Computed values

Crystal	Symmetry	Case	Theory	Calculated band gap [eV]
W$_{2}$SrBaO$_{8}$	I$\bar{4}$	-	sX-LDA	5.94
AlInAsBi	Pmm2	cell parameters taken from AlInSbBi	HLE17	0.00